Simulation summary

rev-vdW-DF2//r2SCAN+rVV10 run on aminated m-HfO₂(001) with 3.8 bridging NH₂/nm² and 3.8 bridging OH/nm², inhibitor layer of aniline (bound by aniline + NH2* → C6H6N* + NH3), A = 1.06 nm² per cell (remark: r2SCAN+rVV10 missed its lab check on layers' densities and losses; the slab has a lower form) finished: saturation coverage (until sites run out or further molecules gain over 0.5 eV less than the first) = 3.8 molecules per nm²
r2SCAN+rVV10 run on polar Pca2₁ phase of HfO₂ with 18.8 cat.% Fe and compensating vacancies on 4.69% of O sites, zero stress, single Hf₂₆Fe₆O₆₁ SQS cell, homogeneous polarization switching with polar and spacer layers interchanged (remark: not checked against measurements; an electronic state is unsure) finished: switching barrier = 27.3 meV per formula unit, energy of the reversed state relative to the start, with the dopants left in place = 12.8 meV per formula unit, spontaneous polarization (half the charge switched along c) = 40.5 μC/cm²